Calculated properties

scalar-relativistic MP2 predicts that an isolated neutral Al–Ta atom pair (head-on approach along the lowest potential curve found, at the stated c.m. energy) (remark: not checked against measurements; lacks spin-orbit coupling, which matters here; less sure, as one determinant describes the pair poorly) has a distance of closest approach (at 1 eV) of 1.953 Å and a distance of closest approach (at 3 eV) of 1.813 Å. scalar-relativistic CCSD(T) predicts that an isolated neutral Ne–S atom pair (head-on approach along the lowest potential curve found, at the stated c.m. energy) (remark: not checked against measurements) has a distance of closest approach (at 1 eV) of 2.079 Å, a distance of closest approach (at 3 eV) of 1.669 Å, a distance of closest approach (at 10 eV) of 1.275 Å, a distance of closest approach (at 30 eV) of 1.016 Å, a distance of closest approach (at 100 eV) of 0.774 Å and a distance of closest approach (at 300 eV) of 0.577 Å. scalar-relativistic MP2 gives an isolated neutral V–Sr atom pair (head-on approach along the lowest potential curve found, at the stated c.m. energy) (remark: not checked against measurements) a distance of closest approach (at 100 eV) of 1.046 Å, a distance of closest approach (at 300 eV) of 0.809 Å, a distance of closest approach (at 1000 eV) of 0.570 Å and a distance of closest approach (at 3000 eV) of 0.3924 Å. scalar-relativistic MP2 gives an isolated neutral Ba–Hg atom pair (head-on approach along the lowest potential curve found, at the stated c.m. energy) (remark: not checked against measurements) a distance of closest approach (at 3000 eV) of 0.578 Å. scalar-relativistic r²SCAN predicts that an isolated pair of neutral Ne and Nb atoms (lowest electronic state found, head-on collision, by centre-of-mass energy) (remark: not checked against measurements) has a distance of closest approach (at 1 eV) of 1.935 Å, a distance of closest approach (at 3 eV) of 1.717 Å, a distance of closest approach (at 10 eV) of 1.464 Å, a distance of closest approach (at 30 eV) of 1.203 Å, a distance of closest approach (at 100 eV) of 0.904 Å and a distance of closest approach (at 300 eV) of 0.680 Å. scalar-relativistic MP2 gives an isolated pair of neutral Si and Ge atoms (lowest electronic state found, head-on collision, by centre-of-mass energy) (remark: not checked against measurements) a distance of closest approach (at 1000 eV) of 0.4796 Å and a distance of closest approach (at 3000 eV) of 0.3185 Å. scalar-relativistic ωB97M-V predicts that an isolated neutral S–Tl atom pair (head-on approach along the lowest potential curve found, at the stated c.m. energy) (remark: not checked against measurements; lacks spin-orbit coupling, which matters here) has a distance of closest approach (at 1 eV) of 1.818 Å, a distance of closest approach (at 3 eV) of 1.739 Å, a distance of closest approach (at 10 eV) of 1.579 Å, a distance of closest approach (at 30 eV) of 1.363 Å and a distance of closest approach (at 100 eV) of 1.087 Å. scalar-relativistic Hartree-Fock gives an isolated neutral He–Rb atom pair (head-on approach along the lowest potential curve found, at the stated c.m. energy) (remark: not checked against measurements) a distance of closest approach (at 1 eV) of 1.996 Å, a distance of closest approach (at 3 eV) of 1.667 Å, a distance of closest approach (at 10 eV) of 1.308 Å, a distance of closest approach (at 30 eV) of 0.962 Å, a distance of closest approach (at 100 eV) of 0.644 Å and a distance of closest approach (at 300 eV) of 0.4308 Å. scalar-relativistic CCSD(T) predicts that an isolated neutral K–Cr atom pair (head-on approach along the lowest potential curve found, at the stated c.m. energy) (remark: not checked against measurements) has a distance of closest approach (at 10 eV) of 1.534 Å, a distance of closest approach (at 30 eV) of 1.244 Å, a distance of closest approach (at 100 eV) of 0.933 Å, a distance of closest approach (at 300 eV) of 0.704 Å, a distance of closest approach (at 1000 eV) of 0.4838 Å and a distance of closest approach (at 3000 eV) of 0.3232 Å. scalar-relativistic MP2 gives an isolated neutral Se–Y atom pair (head-on approach along the lowest potential curve found, at the stated c.m. energy) (remark: not checked against measurements) a distance of closest approach (at 1000 eV) of 0.622 Å and a distance of closest approach (at 3000 eV) of 0.4412 Å. scalar-relativistic ωB97M-V predicts that an isolated neutral Hf–Au atom pair (head-on approach along the lowest potential curve found, at the stated c.m. energy) (remark: not checked against measurements; lacks spin-orbit coupling, which matters here) has a distance of closest approach (at 1 eV) of 1.979 Å, a distance of closest approach (at 3 eV) of 1.890 Å, a distance of closest approach (at 10 eV) of 1.713 Å, a distance of closest approach (at 30 eV) of 1.495 Å and a distance of closest approach (at 100 eV) of 1.232 Å. scalar-relativistic MP2 predicts that an isolated neutral Co–Ir atom pair (head-on approach along the lowest potential curve found, at the stated c.m. energy) (remark: not checked against measurements; lacks spin-orbit coupling, which matters here; far from CCSD(T), as second order isn't enough) has a distance of closest approach (at 30 eV) of 1.279 Å. scalar-relativistic LDA gives an isolated neutral Si–Se atom pair (head-on approach along the lowest potential curve found, at the stated c.m. energy) (remark: not checked against measurements) a distance of closest approach (at 1000 eV) of 0.4929 Å and a distance of closest approach (at 3000 eV) of 0.3244 Å. scalar-relativistic Hartree-Fock gives an isolated neutral K–K atom pair (head-on approach along the lowest potential curve found, at the stated c.m. energy) (remark: not checked against measurements) a distance of closest approach (at 1000 eV) of 0.470 Å and a distance of closest approach (at 3000 eV) of 0.3042 Å. scalar-relativistic CCSD(T) predicts that an isolated neutral Ti–W atom pair (head-on approach along the lowest potential curve found, at the stated c.m. energy) (remark: not checked against measurements; lacks spin-orbit coupling, which matters here; less sure, as one determinant describes the pair poorly) has a distance of closest approach (at 1 eV) of 1.624 Å and a distance of closest approach (at 3 eV) of 1.560 Å. scalar-relativistic PBE0 gives an isolated neutral In–Te atom pair (head-on approach along the lowest potential curve found, at the stated c.m. energy) (remark: not checked against measurements) a distance of closest approach (at 1000 eV) of 0.732 Å and a distance of closest approach (at 3000 eV) of 0.528 Å.